First-principles data

C₂₂H₃₄CoN₂O₂₀Zn (#2)
functional: r2SCAN+U+rVV10
elastic constant C44: 19.7 GPa
elastic constant C55: 10.4 GPa
elastic constant C66: 6.2 GPa
elastic constant C14: -2.0 GPa
elastic constant C15: 2.6 GPa
elastic constant C16: 0.7 GPa

LaMg₂Pd (#63)
functional: r²SCAN
elastic constant C44: 30.8 GPa
elastic constant C55: 44.1 GPa
elastic constant C66: 20.4 GPa